Ca2MgCu4 (space group I4/mcm), (101) surface, 6.0 Å film
functional: r²SCAN
remark: doubtful
density of states within about 0.2 eV of the Fermi level: 0.374 states/eV per atom

HfZrMoZn (space group No. 216)
functional: PET-OMAD-S (machine-learned potential)
shear modulus (Hill average): 43.65 GPa
Young's modulus (Hill average): 118.5 GPa
elastic constant C11: 174.7 GPa
elastic constant C12: 119.7 GPa
elastic constant C44: 59.54 GPa
Poisson's ratio (Hill average): 0.357